Simulation summary

| crystal | symmetry | case | functional | remark | result |
|---|---|---|---|---|---|
| gaseous Sc(NHMe)3 | - | name: tris(methylamido)scandium | ωB97X-D3(BJ) | - | zero-point vibrational energy 4.355 eV |
| single layer Sn2SeTe of SnS type (upper: Sn and Se, lower: Sn and Te) | - | in a form that is relaxed from a start with the two planes slid opposite ways, and the metals close together between the chalcogens, on the polar form's lattice | PBEsol | not checked against measurements | E_tot w.r.t. the polar form 187.91 meV per 4-atom cell |
| A-type lanthanum oxide | - | Fe on the La site, total magnetization (μB): 4 for q = -1, 3 for q = -2 | HISS | it has rearranged away from the named sites; a lower electronic state was found; one vibration describes it poorly; the host also self-traps holes; such values missed their lab check | emission linewidth at 0 K for hole capture by the -2 charge state 0.38 eV |
| gaseous [InBr3]2 | - | name: indium tribromide dimer | G0W0@ωB97X-D3(BJ)//ωB97X-D3(BJ) | not checked against measurements | vertical ionization energy from occupied level 8 (counted from the HOMO, degenerate levels as one) 13.2 eV; vertical ionization energy from occupied level 9 (counted from the HOMO, degenerate levels as one) 15.4 eV; vertical ionization energy from occupied level 10 (counted from the HOMO, degenerate levels as one) 23.8 eV; vertical ionization energy from occupied level 11 (counted from the HOMO, degenerate levels as one) 23.8 eV; vertical ionization energy from occupied level 12 (counted from the HOMO, degenerate levels as one) 24.6 eV; vertical ionization energy from occupied level 13 (counted from the HOMO, degenerate levels as one) 25.7 eV |
| cation–anion codoped Pca2₁ ZrO2 (Al on 3.12% of cation sites, H on 1.56% of anion sites) | - | stress-free, single Zr31AlO63H special quasirandom structure, collective polarization reversal through the Pbcm intermediate with oxygen crossing the cation planes | PBEsol | the same calculation in r2SCAN+rVV10 missed its lab check; real films switch at far lower fields | theoretical intrinsic coercivity from the steepest slope of the polarization-reversal path, forward 14.2 MV/cm; E_c (intrinsic, max. path slope, backward) 12.1 MV/cm |
| Si0.5Ge0.5(100)-(2×1), with one H on each dimer atom | - | C atom (in C2H6Ga; bonded to 3 H and Ga; one of 2 alike) of the adsorbed product of the step Si-H* + GaMe3 → Si-GaMe2* + CH4, coverage 0.82 per nm² | HSE06 ΔSCF on r²SCAN+rVV10 geometries | not checked against measurements; one random arrangement of the alloy; the product may have lower forms | E_B(C 1s) − E_B(C 1s, C bonded to 3 H and Ga in gas-phase GaMe3) -1.04 eV |
| single H substituting for one O in amorphous In–Ga oxide of composition In:Ga = 1:2 | - | average of 3 sites, each surrounded by 1 In + 3 Ga | HSE06 | a learned potential made the glass; not checked against measurements; leaves out levels buried in the valence band; some of its traps are shallow in r2SCAN, and may ionise in a larger cell | filled KS defect level referenced to the conduction-band minimum, charge -1 -0.88 eV |
| amorphous oxide of In and Ga in the atomic ratio 1:1 | - | O atom (bonded to 3 Ga; 3.21 Å from the defect) at an O vacancy holding two H (charge 0; as two H on metals; the missing O was bonded to 2 In and 1 Ga; nearest metals Ga at 1.7 Å, In at 2.2 Å, In at 2.2 Å, In at 3.6 Å and Ga at 3.7 Å) | LAK on r²SCAN geometries | such values missed their lab check; a learned potential made the glass | electric quadrupole coupling constant C_Q of the O-17 nucleus 5.31 MHz |
| beta-Si3N4 | P63/m | Mg on Si's site next to P on Si's site, charge +1, spin 1, about C1 symmetry, nucleus: Si with 4 N at 1.71 to 1.74 Å, 4.57 Å from the atom with the most spin | HSE06 | the isotropic part lacks core polarization | ²⁹Si HFC A_xx (principal value of smallest magnitude) 11.9 MHz; middle principal silicon-29 HFC value by magnitude 12.1 MHz; largest-magnitude principal value of the ²⁹Si hyperfine tensor 12.7 MHz |
| α-cristobalite SiO2(101) at a hydroxyl coverage of 4.9 nm⁻² (one OH per silanol Si) | - | reaction O-SiMe(OMe)2* + H2O → O-SiMe(OH)(OMe)* + MeOH (co-reactant's ligand exchange; following O-H* + SiMe(OMe)3 → O-SiMe(OMe)2* + MeOH; the grafted Si is bonded to one O of the surface), simulation box cross-sectional area: 1.63 nm2 | transition-state theory on HSE06-D3(BJ)//r²SCAN+rVV10 with a ωB97M-V cluster correction | r2SCAN+rVV10 missed its lab check on barriers; a higher saddle may lie on the way | log10(k_f/s⁻¹) at 300 °C starting from the adsorbed pre-reaction complex -0.2; log10(k_f/s⁻¹) at 400 °C starting from the adsorbed pre-reaction complex 1.5 |
| aqueous-phase reaction in which the HO2⁻ anion oxidizes the Si-H bond of a Si(SiH3)3-H cluster used to model silicon | - | 1 extra explicit H2O, etchant concentration 1 mol/L, multi-step oxidative route | r²SCAN-D4/SMD//B3LYP-D4 | this method missed its lab check; with so few waters the barrier may be far off | largest free energy barrier at 25 °C measured from the reactants or any preceding minimum 33.1 kJ/mol; log10(k_Eyring/s⁻¹) per bond at 25 °C with 1 mol/L etchant 7.0 |
| clean p(2×2)-reconstructed Si(100) surface with asymmetric dimers | - | band of the skeletal bend at N bonded to two C and Si (mixed with the motion of the slab's own bonds; one mode per cell) at the reacting site after the step HfCp(NMe2)3 → Hf(C5H5)(NMe2)2* + NMe2*, computational cell 1.2 nm² in area | rev-vdW-DF2 | not checked against measurements; the product may have lower forms | IR band intensity per simulation cell (electric field along the surface normal) 0.5 km/mol |